DFT results

| compound | symmetry | system | theory | result |
|---|---|---|---|---|
| MoTa₂Ti | F4̄3m, #216 | spin-orbit: if heavy | the bands' velocities (r²SCAN, with PBEsol's spin-orbit correction) | plasma frequency ωp (r²SCAN, with any spin-orbit correction) 7.45 eV |
| CrMnO₈P₂ | P2₁/m, #11 | element: P, hole: whole | HSE06, with a whole hole | first-inflection energy of the phosphorus K absorption edge with the HSE06 hybrid functional 2150.2 eV; HSE06 position of the first P K-edge XANES peak 2151.1 eV; HSE06 absorption cross section at the first P K-edge peak 0.71 Mb; P K-edge XAS energy at maximum intensity, E_max (HSE06) 2151.1 eV |